r2SCAN ΔSCF on r2SCAN+rVV10 geometries run on hydroxylated bixbyite In2O3(111) surface with 3.4 bridging OH groups per nm², surface In atom (bonded to 5 O; 1.5 Å below the adsorbate-free surface's top heavy atom) beside the adsorbed product of the step O-GaEt2* + H2O → O-GaEt(OH)* + C2H6 (earlier: GaEt3 binds at O-H and loses Et as C2H6), adsorbed at a surface density of 0.56 × 10¹⁴ per cm² (remark: its lab check passed, but had no case like this; the product may have lower forms) finished: In 3d5/2 chemical shift referenced to the substrate's own In 3d5/2 line = 0.51 eV, initial-state In 3d5/2 chemical shift referenced to the substrate signal = 0.47 eV, In 3d5/2 XPS shift due to final-state effects, measured from the substrate's own peak = 0.04 eV